We ran r²SCAN on Fe6Ge2B (P-62m, #189) and found that its net spin moment is 1.52 Bohr magnetons per atom.
We ran r²SCAN on PdCl2 (C2/m) and found that its formation energy is -0.64 eV atom⁻¹. Experimentally, PdCl2 (phase not stated) has a formation enthalpy of -0.6865 eV/atom (298 K).